DFT results

a learned potential (on structures that it relaxed and DFT didn't) gives Sr4CuFe3O12 (space group Im-3m) (ion: O, by: vacancy, directions: 1) an Em(V_O) along the lowest-barrier path (MLIP) of 0.55 eV.
a learned potential (on structures that it relaxed and DFT didn't) predicts that CaGa4O7 (space group C2/c) (ion: O, by: vacancy, directions: 1) has an Em(V_O) along the lowest-barrier path (MLIP) of 1.19 eV.
a learned potential (on structures that it relaxed and DFT didn't) gives LiNiMnO4 (space group Imma) (ion: O, by: vacancy, directions: 1) an Em(V_O) along the lowest-barrier path (MLIP) of 1.68 eV.
a learned potential (on structures that it relaxed and DFT didn't) predicts that Gd6WO12 (space group R-3) (ion: O, by: vacancy, directions: 1) has an Em(V_O) along the lowest-barrier path (MLIP) of 0.98 eV.
a learned potential (on structures that it relaxed and DFT didn't) predicts that pyrochlore dysprosium stannate (ion: O, by: vacancy, directions: 1) has an Em(V_O) along the lowest-barrier path (MLIP) of 0.87 eV.
a learned potential (on structures that it relaxed and DFT didn't) predicts that ordered Mg0.5Zn0.5SnO3 (space group R3) (ion: O, by: vacancy, directions: 1) has an Em(V_O) along the lowest-barrier path (MLIP) of 1.15 eV.